First-principles data

## AgRa2ReO6 (Fm-3m)
DSH results
theoretical E_gap: 3.22 eV